| Formula | Symmetry | System | Functional | Remark | E<sub>form</sub> [eV] |
|---|---|---|---|---|---|
| ScNiAlO<sub>4</sub> | Imma | neutral vacant Ni site, 28-atom cell, from the pure elements | r2SCAN+rVV10 | not the ground state | 3.52 |